First-principles data

formula	symmetry	case	functional	computed band gap [eV]	observed
RbInZr$_2$O$_6$	No. 121	pressurized to 4 GPa	AM05	1.73	-
TiSiO$_4$	No. 166	pressurized to 8 GPa	PBEsol	3.34	-
WMo$_3$Se$_8$	No. 187	under biaxial strain of +1.5% in the (0001) plane	PBE0@PBE	1.91	-
Cu2ClBr	P3m1	-0.8% biaxial strain in the (0001) plane	PBE	0.45	-
BeSiP2	P-6m2	-	PBE	0.00	-
Ga2AlAs2Sb	P3m1	+1% uniaxial strain along [11-20]	PBE0+D3(BJ)-ATM	1.21	-
3C-SiC	No. 216	uniaxially strained by +2% along [001]	GW (G0W0 from LDA)	2.16	unstrained SiC (cubic, F-43m): band gap 2.39 eV (300 K)
VReS3Se	P3m1, #156	-	r2SCAN+rVV10	0.00	-
MoOS	No. 65	keeping the TiOS lattice	PBE	0.00	-
SnPtSe4	-	sheet, +0.5% biaxial strain in its plane	WC	0.84	-
TiTaNbN$_3$	No. 156	pressurized to 20 GPa	PBE	0.00	-
Si$_7$C$_4$Ge$_3$	No. 160	under biaxial strain of -2.25% in the (0001) plane	r2SCAN	0.00	-